Simulation summary

compound	symmetry	theory	result	expt.
Mn2TeO6	Pbcn, orthorhombic	r2SCAN meta-GGA	calculated density 5.78 g/cm3; cohesive energy 4.43 eV atom⁻¹; N(EF) 0.185 per eV per atom	Mn2TeO6 (trirutile, P42/mnm): density 5.72 g/cm³ (powder, X-ray density)
calcium fluoride (CaF2)	Pnma, orthorhombic	r2SCAN meta-GGA	shear modulus μ 36 GPa; modulus of elasticity 95 GPa	CaF2 (Fm-3m): Young's modulus 108 GPa (polycrystal); CaF2 (fluorite, Fm-3m): shear modulus 42.5 GPa